Computed values

Calculations on Mo deposition on Mo(111) by thermal ALD (first pulse Mo((CH3)3CN)2(N(CH3)2)2, second pulse Si2H6) (doses: 10 Pa for 2 s then 100 Pa for 10 s, with 5 s purges) with a mean-field microkinetic model on r2SCAN+rVV10//rev-vdW-DF2 (worse than guessing on published processes) (remark: this model missed its lab check; the model has no sink for the precursor's carbon, so any that stays limits growth; no growth of Mo, with solid Si3N4 favoured; that may be false, as this functional puts deposition too far uphill) yield a net growth per cycle (GPC) of Mo at 100 °C of 0.00 atoms/nm² and a net growth per cycle (GPC) of Mo at 200 °C of 0.00 atoms/nm².